Formula & Space group & Case & Method & γ_surf [J/m2] \\
\hline
Zr4AuIn3 (110) surface & P4/mmm, #123 & d_slab = 11.0 Å & PET-OMAD-S (machine-learned potential) & 1.39 \\
MnFe2Ni (11-20) surface & P3m1, #156 & d_slab = 4.9 Å & r2SCAN+rVV10 & 2.10 \\